DFT results

1. Rb2AgRhH6 (rubidium silver rhodium hydride) [P-3m1], (0001) in-plane biaxial strain of -4.5%, no out-of-plane cell relaxation: r2SCAN+D3(BJ)-ATM (remark: without LO-TO splitting) highest zone-center phonon 1856 cm⁻¹
2. Fr2CsCuF6 (francium cesium copper fluoride) [Fm-3m]: DFT-r2SCAN (remark: without LO-TO splitting) highest zone-center phonon 493 cm⁻¹
3. BaNiRhP2 [I-4m2]: DFT-HSE06 (remark: without LO-TO splitting) highest zone-center phonon 367 cm⁻¹
4. Au6MgAl [Fm-3m]: DFT-r2SCAN (remark: without LO-TO splitting) highest zone-center phonon 216 cm⁻¹
5. chalcopyrite MgSiAs2 [I-42d], -0.8% biaxial strain in the (100) plane: DFT-r2SCAN (remark: without LO-TO splitting) highest zone-center phonon 398 cm⁻¹
6. A15 V3Ir [Pm-3n], +3.6% biaxial strain in the (111) plane: PET-OMAD-S (machine-learned potential) (remark: without LO-TO splitting) highest zone-center phonon 298 cm⁻¹
7. Zr2Sn2PtS10 (zirconium tin platinum sulfide) [P-3m1], at a pressure of 1.5 GPa: HSE06+D3(BJ) (remark: without LO-TO splitting) highest zone-center phonon 390 cm⁻¹
8. Al4N3P [P3m1], at a pressure of 12 GPa: DFT-PBEsol (remark: without LO-TO splitting) highest zone-center phonon 795 cm⁻¹
9. Mg3CdO4 [R-3m]: DFT-PBEsol (remark: without LO-TO splitting) highest zone-center phonon 614 cm⁻¹
10. CuInSTe [I212121]: PET-MAD-S 1.6 (machine-learned potential) (remark: without LO-TO splitting) highest zone-center phonon 283 cm⁻¹
11. RhPb2 [I4/mcm], on the lattice of RhSn2: DFT-r2SCAN (remark: without LO-TO splitting) highest zone-center phonon 227 cm⁻¹
12. Ac4Se3STe2 [Cm], ε = +1% along [010], all other strain components zero: DFT-PBEsol (remark: without LO-TO splitting) highest zone-center phonon 224 cm⁻¹